First-principles data

hybrid DFT (HSE06) run on ZrTiCo2Si2 [Imma] finished: B_0 = 183 GPa
HSEsol run on rhombohedral Sc₆YInO₁₂ [R-3, no. 148] finished: B_0 = 186 GPa